At the DFT (r2SCAN) level, trigonal H3ISr2(10-11) surface (P-3m1, No. 164) (a half-occupied layer of H termination above H and Sr2I, from the bulk band edges) shows an ionization energy of 4.07 eV.
According to hybrid DFT (HSE06), the (11-20) surface of HgCdO2 (R-3m) (ending in HgCdO2 over HgCdO2, from the bulk band edges) has an ionization energy of 5.97 eV.
According to hybrid DFT (HSE06), wurtzstannite Cu2GeMnSe4(110) surface (MnSe termination above CuSe, from the bulk band edges) has an ionization energy of 5.58 eV.
At the hybrid DFT (HSE06) level, tetragonal MgMnSe2(001) surface (P-4m2, No. 115) (a half-occupied layer of Mn termination above Se, from the bulk band edges) shows an ionization energy of 6.20 eV.
According to DFT (r2SCAN), rhombohedral Cu3NbS3Se(11-20) surface (R3m, No. 160) (a half-occupied layer of Cu2S2 termination above CuNbSeS, from the bulk band edges) has an ionization energy of 4.97 eV.
At the hybrid DFT (HSE06) level, rhombohedral As2CaGa2(10-11) surface (R-3m, No. 166) (Ga termination above As, from the bulk band edges) shows an ionization energy of 3.27 eV.
At the hybrid DFT (HSE06) level, the (101) surface of stannite Cu2CdSiTe4 (I-42m) (ending in half a plane of Cd over Te, from the bulk band edges) shows an ionization energy of 5.19 eV.
According to hybrid DFT (HSE06), monoclinic Ba3I2Se4(001) surface (C2/c, No. 15) (a half-occupied layer of Se termination above I, from the bulk band edges) has an ionization energy of 6.08 eV.
At the DFT (r2SCAN) level, triclinic Ag3Cu3P2S8(010) surface (P1, No. 1) (S termination above Cu2S, from the bulk band edges) shows an ionization energy of 5.45 eV.
According to hybrid DFT (HSE06), hexagonal La5O13Si3(0001) surface (P63/m, No. 176) (La termination above 3 O, from the bulk band edges) has an ionization energy of 2.21 eV.
According to hybrid DFT (HSE06), hexagonal AgLa3S7Sn(10-10) surface (P63, No. 173) (a half-occupied layer of Ag termination above 2 S, from the bulk band edges) has an ionization energy of 5.53 eV.
According to hybrid DFT (HSE06), rhombohedral Co2Sn3Te3(01-12) surface (R-3, No. 148) (a half-occupied layer of Sn termination above Te, from the bulk band edges) has an ionization energy of 4.70 eV.